DFT results

| Formula | Space group | Theory | Volume [Å³ per atom] |
|---|---|---|---|
| TlAsTe2 | R-3m | DFT (r2SCAN) | 31.0 |